crystal & space group & case & functional & remark & result \\
\hline
an N vacancy near the interface of Si4O5N2 on Si(001) & - & 1.7 Å into the amorphous Si4O5N2 from interface 1, at a site bonded to 3 Si, Fermi level at the VBM of Si, against N2 molecules & HSE06 & one site in one model; the carrier is trapped on other atoms nearby; its rebonding leaves an atom further out short of a bond; not checked against measurements & ΔH$_{f}$ (q = 0) 4.27 eV \\
cyclo[C(CH2CH3)CH2CH2CHCH] adsorbed on Al-terminated Ni2Al3(10-11) & - & - & optB88-vdW//rev-vdW-DF2 & the same calculation in rev-vdW-DF2 missed its lab check & formation energy referenced to gas-phase CH$_{4}$ and H$_{2}$ 4.55 eV \\
SiH$_{3}$SiH$_{2}$SiH$_{2}$_ad on the CoSi(100) facet terminated by both Co and Si and already bearing PF$_{3}$ at a surface density of 4.3 nm⁻² & - & A = 1.17 nm² & optB88-vdW//rev-vdW-DF2 & the same calculation in rev-vdW-DF2 missed its lab check on clean surfaces; an adsorbed state may be short-lived & formation energy referenced to gas-phase SiH$_{4}$ and H$_{2}$ -0.85 eV \\
N dopant at the O site of amorphous In-Zn-O with cation ratio In:Zn = 5:1 & - & at an O site with original In–O bond lengths of 2.04, 2.07 and 2.11 Å, E$_{F}$ at the CBM, referenced to ½N$_{2}$ and ½O$_{2}$ & DD-PBE0 & a learned potential made the glass; not checked against measurements, and a related check on crystals missed; one site in one model; includes a lasting rearrangement of the glass & charged-state formation energy (q = -1) 4.54 eV \\
interstitial H near the interface of Si3N4 on Si(001) & - & 0.4 Å into the amorphous Si3N4 from interface 1, bonded to 1 N at charge +1, bonded to 1 Si at charge -1, Fermi level at the VBM of Si, against H2 molecules & HISS & one site in one model; not checked against measurements & ΔH$_{f}$ (q = -1) 1.96 eV \\
OH adsorbed on Mo(321) precovered with 1.8 acac per nm² & - & 1.67 nm² cell, acac: acetylacetonate & RPBE//rev-vdW-DF2 & the same calculation in rev-vdW-DF2 missed its lab check on clean surfaces; the layer has a lower arrangement that the search missed & formation energy referenced to gas-phase H$_{2}$O and H$_{2}$ -1.30 eV \\
SiH$_{3}$ adsorbed on Si-terminated MnP-type RhSi(011) (axes b < a < c) precovered with 20.2 Rh per nm² & - & A = 1.58 nm² & optB88-vdW//rev-vdW-DF2 & the same calculation in rev-vdW-DF2 missed its lab check on clean surfaces & formation energy referenced to gas-phase SiH$_{4}$ and H$_{2}$ -2.41 eV \\
Ga-on-As substitution close to the Al$_{2}$O$_{3}$/In$_{0.5}$Ga$_{0.5}$As(110) heterointerface & - & 9.1 Å into the In0.5Ga0.5As from interface 2, the lower (110) face of In0.5Ga0.5As against Al2O3, at a site bonded to 2 Ga + 2 In, Fermi level at the VBM of In0.5Ga0.5As, against α-Ga and grey As & HISS & one site in one model; a hybrid's energy for a metal is a doubtful reference; not checked against measurements & ΔH$_{f}$ (q = +2) 2.66 eV; ΔH$_{f}$ (q = +1) 2.48 eV; ΔH$_{f}$ (q = 0) 2.52 eV; ΔH$_{f}$ (q = -1) 3.02 eV; ΔH$_{f}$ (q = -2) 3.78 eV \\
Ni$_{3}$Si & Pm$\bar{3}$m & neutral v$_\text{Ni}$ & RPBE on r²SCAN geometries & not checked against measurements & E$_{form}$ vs. elemental bulk Ni 1.43 eV \\
atomic H on CO-precovered Ru(10$\bar{1}$5) (5.9 CO/nm²) & - & A = 1.69 nm² & r²SCAN+rVV10//rev-vdW-DF2 & the same calculation in rev-vdW-DF2 missed its lab check on clean surfaces & energy of formation from H$_{2}$(g) -0.73 eV \\
silicon vacancy close to the Si(001)/Si$_{2}$N$_{2}$O interface & - & Si region, 5.0 Å from interface no. 2, 4 Si in the site's first coordination shell, ε$_{F}$ at the Si valence band top, atoms exchanged with elemental Si & HISS & one site in one model; a nearby site is lower; a lower state of another sort isn't counted; its rebonding leaves an atom further out short of a bond; not converged with the cell's size; not checked against measurements & ΔH$_{f}$ (q = +1) 3.60 eV \\
near-interfacial C_i defect in the SiO$_{2}$-on-4H-SiC(1$\bar{1}$00) structure & - & 1.0 Å into the amorphous SiO2 from interface 2, bonded to 1 C + 3 Si at charge +2, bonded to 1 C + 2 Si at charge -2, Fermi level at the VBM of 4H-SiC, against graphite & HISS & one site in one model; its depth differs with its charge; not checked against measurements & ΔH$_{f}$ (q = +2) 0.26 eV \\
interstitial O near the interface of HfO2 on GaN(0001) & - & 3.3 Å into the GaN from interface 1, the Ga face, (0001), of GaN against HfO2, bonded to 4 Ga at charge +2, bonded to 2 Ga + 1 N at charge 0, Fermi level at the VBM of GaN, against O2 molecules & HISS & one site in one model; not checked against measurements & ΔH$_{f}$ (q = 0) 1.61 eV \\
N_O defect near the interface between amorphous HfO$_{2}$ and the amorphous InGaZn$_{4}$O$_{7}$ beneath it & - & 2.8 Å into the amorphous HfO2 from interface 2, at a site bonded to 3 Hf + 1 Zn, Fermi level at the VBM of amorphous InGaZn4O7, against N2 molecules and O2 molecules & HSE06 & one site in one model; includes a wider rearrangement of the stack; not checked against measurements & ΔH$_{f}$ (q = +3) -0.84 eV; ΔH$_{f}$ (q = +2) 0.69 eV \\
an O vacancy near the interface of ZrO2/SiO2 on Si(001) & - & 1.8 Å into the amorphous ZrO2 from interface 3, the second interface of SiO2 with ZrO2, at a site bonded to 3 Zr, Fermi level at the VBM of Si, against O2 molecules & HSE06 & one site in one model; a lower structure may be missing; not checked against measurements & ΔH$_{f}$ (q = +2) 4.19 eV \\
interstitial F in amorphous InGaZnO4 & - & at a site where it rests at charge -1 as a fluoride ion, with F bonded to Zn at 2.01 Å, Zn at 2.10 Å, In at 2.27 Å, Fermi level at the conduction band minimum, against ½F2 & r2SCAN & a learned potential made the glass; not checked against measurements; one site in one model; includes a lasting rearrangement of the glass & charged-state formation energy (q = -1) -3.06 eV \\